Calculated properties

DFT-PBEsol gives Mg2SnGe5O8 (space group Pm) a mean Sn–neighbor distance (4 nearest neighbors) of 2.241 Å and a mean Ge–neighbor distance (4 nearest neighbors) of 2.077 Å.